Task: estimate the DFT (r2SCAN) result for Nb5Mo4Pt (P4/mmm).
Answer: states at Fermi level with spin-orbit coupling 0.72 per eV per atom

Q: What does DFT (r2SCAN) give for Ba2VO3(PO4) (Cm)?
A: The calculated least direct gap is 3.69 eV.